lanthanum cobalt silver nitride (La2CoAgN) (P4/mmm, #123) by DFT (r2SCAN) => average Bader volume of La 22.4 Å³, average Bader volume of Co 17.6 Å³, average Bader volume of Ag 28.4 Å³, average Bader volume of N 12.7 Å³